We ran a mean-field microkinetic model on optB88-vdW//rev-vdW-DF2 (worse than guessing on published processes) on the RhCl3/Si2H6 thermal ALD process for Rh on Rh(111) (doses: 10 Pa for 2 s then 100 Pa for 10 s, with 5 s purges) (remark: this model missed its lab check; some by-products' volatility is assumed; self-limited growth, with solid Rh2Si favoured) and found that its net per-cycle Rh growth at 200 °C is 11 atoms/nm².